Simulation summary

When the first transition state in the aqueous cleavage of the Si-H bond of Si(OSiH3)3-H (a cluster model of silicon's native oxide) by water (helped by ethylenediamine) (3 further explicit waters, etchant at 1 mol/L, associative path; at this point: Si-O forms and H transfer) is calculated with B3LYP-D4/C-PCM, the Si-H distance (bond to the leaving group) is 1.477 Å, the magnitude of the imaginary frequency is 663 cm-1, the Si-O distance (forming bond) is 1.959 Å and the angle between the forming bond and the bond to the leaving group is 83 degrees.

We ran B3LYP-D4/C-PCM on the transition state in the aqueous cleavage of the Si-H bond of Si(SiH3)3-H (a cluster model of silicon) by two HF (3 further explicit waters, etchant at 1 mol/L, its parts already together, direct path with no adduct; at this point: Si-F forms, Si-H breaks and 5 H transfers) and found that its Si-H distance (bond to the leaving group) is 1.785 Å, its magnitude of the imaginary frequency is 902 cm-1, its Si-F distance (forming bond) is 1.799 Å and its angle between the forming bond and the bond to the leaving group is 179 degrees.

We ran ωB97X-D3(BJ) on the gas-phase ligand exchange SiH2Cl2 + Al(CH3)3 → SiHCl2CH3 + AlH(CH3)2 and found that its Si-H distance (reacting bond in the first reactant) is 1.47 Å, its Si-H Mayer bond order (reacting bond in the first reactant) is 0.94, its Hirshfeld charge on the Si in the first reactant is 0.35 e, its Al-C distance (reacting bond in the second reactant) is 1.96 Å, its Al-C Mayer bond order (reacting bond in the second reactant) is 1.05 and its Hirshfeld charge on the Al in the second reactant is 0.59 e.

We ran B3LYP-D4/C-PCM on the second intermediate in the aqueous cleavage of the Si-H bond of Si(OSiH3)(SiH3)(OH)-H (a cluster model of silicon with oxygen) by OH⁻ (3 further explicit waters, etchant at 1 mol/L, associative path; at this point: with the bond broken and a new group on the center) and found that its Si-H distance (bond to the leaving group) is 3.476 Å.

When the transition state of the gas-phase abstraction SiH3N(CH3)2 + NH2 → SiH2N(CH3)2 + NH3 (doublet path) is calculated with ωB97X-D3(BJ), the Si-H distance (breaking bond) is 1.60 Å, the Si-H Mayer bond order (breaking bond) is 0.71, the N-H distance (forming bond) is 1.53 Å and the N-H Mayer bond order (forming bond) is 0.30.

When the third transition state in the aqueous cleavage of the Si-H bond of Si(GeH3)F2-H (a cluster model of SiGe) by OH⁻ (3 further explicit waters, etchant at 1 mol/L, associative path; at this point: 2 H transfers) is calculated with B3LYP-D4/C-PCM, the Si-H distance (bond to the leaving group) is 4.575 Å and the magnitude of the imaginary frequency is 985 cm-1.